Simulation summary

monoclinic ZnCdGePbAs$_4$ (C2) | PET-MAD-S 1.6 (machine-learned potential) | ΔE$_{mix}$ vs. I$\bar{4}$2m Zn$_2$GePbAs$_4$ and I$\bar{4}$2m Cd$_2$GePbAs$_4$: 3.097 meV per atom